DFT results

Crystal, Symmetry, Functional, Remark, ΔE_mix vs. I-42m NaMg2InSe4 and I-42m NaMg2InS4 [meV atom⁻¹]
InMg2NaSe3S, Cm, PBEsol+SOC, doubtful: it includes the strain energy of another functional's geometry, 1.553